Calculated properties

Calculations on SrCaNH (space group Imma) with HSE06 yield a formation energy of -0.70 eV atom⁻¹.
With PBEsol, we obtain for Co4Cu(100) (space group I4/m) (8.2 Å thin film) a surface energy γ of 2.85 J m⁻².
Calculations on Ti3Te2Se (space group C2/m) with MACE-MPA-0 (machine-learned potential) (remark: doubtful: it includes the strain energy of another functional's geometry) yield an E_mix (ref. TiTe and TiSe, both P4/nmm) of 12.10 meV/atom.
Calculations on KAuC2(110) (space group P4/mmm) (14.9 Å thin film) with PBEsol yield a surface energy γ of 0.15 J m⁻².
With r2SCAN, we obtain for neutral O in an interstitial position (O(i)) in NaIn3 (space group Pm-3m) (In-rich environment, 32 atoms per supercell) a defect formation enthalpy ΔHf of -2.22 eV.
Calculations on a neutral missing S atom (v(S)) (site 4 of 4) in CdHgSSe (space group Cm) (pure-element reservoirs, 32-atom supercell) with r2SCAN+SOC (remark: doubtful: it includes the strain energy of another functional's geometry) yield a defect formation enthalpy ΔHf of 1.99 eV.
Calculations on BeLa3AlS7 (space group P6_3) with mBEEF yield a calculated widest DOS gap near the Fermi level EF of 2.796 eV and a calculated energy separation between the highest filled and lowest empty states of 2.796 eV.
Calculations on the (100) surface of YbCr2Si2 (space group I4/mmm) (5.6 Å film) with mBEEF (remark: doubtful: it includes the strain energy of another functional's geometry) yield a surface energy γ of 1.19 J m⁻².
Calculations on InAu3Sn3(0001) (space group R-3) (11.9 Å thin film) with SevenNet-0 (machine-learned potential) yield a surface energy γ of 0.19 J m⁻².
With vdW-DF3-opt2, we obtain for a thin film exposing the (110) face of CaLa4Au5 (slab thickness ca. 10 Å, Miller indices {110} in the underlying cubic lattice, Y substitution at the outermost Ca positions) a N(E) within ~0.2 eV of EF of 0.891 states/eV per atom.
Calculations on Ti3Nb2Ru5(101) (space group P4/mmm) (9.0 Å thin film) with HSE06 (remark: doubtful: it includes the strain energy of another functional's geometry) yield a surface energy γ of 2.98 J m⁻².
Calculations on a Si-for-C substitution (Si(C)) (next to 1 Nb and 5 Ti) in Ti3Nb2C4 (space group C2/m) (site fraction 1/12) with r2SCAN+rVV10 yield a N(E) within ~0.4 eV of EF of 0.356 states/eV per atom.
With PBEsol, we obtain for SrMgGa (space group Pnma) a N(E) within ~0.4 eV of EF of 0.701 states/eV per atom.
With r2SCAN, we obtain for TaMo2Si6 (space group C222) a N(E) within ~0.4 eV of EF of 0.256 states/eV per atom.
With r2SCAN, we obtain for RuCo2Cu2Al5 (space group Amm2) a V/N of 12.5 A^3/atom.
Calculations on Sr3La3Si4 (space group C2) with r2SCAN-L yield a N(E) within ~0.4 eV of EF of 0.643 states/eV per atom.
With HSE06, we obtain for Sr2PbGe2(100) (space group Cmmm) (4.0 Å thin film) (remark: doubtful) a N(E) within ~0.2 eV of EF of 0.668 states/eV per atom.
Calculations on CoNi2Cu (space group P4/mmm) with EAM (force field) (remark: without LO-TO splitting) yield a highest Γ-point phonon frequency of 311 cm^-1.
Calculations on Rb substituting for Sr (site 2 of 3) in Sr3Mn2FeO9 (space group P3m1) (1 in 9) with r2SCAN-L yield a N(E) within ~0.4 eV of EF of 0.224 states/eV per atom, a spin polarization near the Fermi level of 28.72 %, a total magnetization of the cell of 11 μ_B and a largest single-site spin moment (m_max) of 2.833 μ_B.
Calculations on Nb2PdPtGe2 (space group Pmc2_1) with LDA yield a V/N of 15.5 A^3/atom.
With HSE06, we obtain for K2NaLi3Ni2O4 (space group C222) a formation energy of -1.31 eV atom⁻¹.
With r2SCANh, we obtain for an As-for-P substitution (As(P)) (site 1 of 4) in ordered AlP0.8Sb0.2 (space group R3m) (site fraction 1/12) a calculated widest DOS gap near the Fermi level EF of 0.727 eV and a calculated energy separation between the highest filled and lowest empty states of 0.727 eV.
With r2SCAN, we obtain for the (101) surface of Mg2TiAu3 (space group P4/mmm) (6.0 Å film) a magnetization M of 0.20 μB per atom.
Calculations on a neutral missing Cu atom (v(Cu)) (next to 9 Cu and 3 Mo) in MoCu5 (space group R-3c) (supercell of 36 atoms) with PBEsol yield a N(E) within ~0.4 eV of EF of 0.815 states/eV per atom.